Calculated properties

DFT (PBE) gives a neutral Ga vacancy (site 1 of 2) in Sc3Ga2AlN6 (Cm) (36-atom cell, from the pure elements) a defect formation energy of 6.86 eV.

DFT (PBEsol) predicts that a C-on-N substitution (site 5 of 5) in ordered Hf0.25Zr0.75N (No. 2) (1-in-16 replacement) has a lattice constant a of 3.212 Å, a lattice constant b of 7.193 Å, a lattice constant c of 8.514 Å, a mean distance from the doped site to its 6 nearest neighbours of 2.264 Å and a change in volume per atom of 0.530 %.

hybrid DFT (HSE06) predicts that the (010) surface of HfZrO4 (P21/m) (7.1 Å film) has a computed smallest direct gap of 5.178 eV.

r2SCAN+D4 predicts that the delafossite CuGaO2(11-20) surface (No. 166) (4.5 Å thick layer) has an ionization potential of 4.71 eV.

DFT (PBEsol) predicts that the Br1 F1 Pb1(100) surface (No. 129) (10.4 Å thick layer) has an electron affinity of 3.36 eV.

DFT (PBEsol) gives a W-on-vanadium substitution in Al1 Au1 O7 V2 (No. 5) (1-in-6 replacement) a lattice constant a of 7.111 Å, a lattice constant b of 7.892 Å, a lattice constant c of 4.974 Å, a mean distance from the doped site to its 4 nearest neighbours of 1.814 Å and a change in volume per atom of 1.230 %.

hybrid DFT (HSE06) gives an isolated sheet of C1 Ge1 an electron affinity of 2.46 eV.

HSEsol gives the ordered Ge0.5Si0.5O2(100) surface (No. 113) (6.5 Å thick layer) an ionization potential of 9.84 eV.